| formula | symmetry | system | method | remark | result |
|---|---|---|---|---|---|
| Sn2HfTe4Se2 | - | 2D slab | r2SCAN meta-GGA | - | E_form -0.49 eV/atom |
| In2Ga3AsN6 | P3m1 | - | PET-OMAD-S (machine-learned potential) | without LO-TO splitting | top zone-centre optical mode 688 cm^-1 |
| Ba3ZrPb2O9 | P-3m1 | - | r2SCAN meta-GGA | - | average volume per atom 15.4 Å3/atom |
| Li2PdCd | Fm-3m | with the lattice vectors of Li2PdAg | PBEsol+SOC | - | density of electronic states g(E) within roughly 0.2 eV on either side of the Fermi level 0.300 states/eV per atom |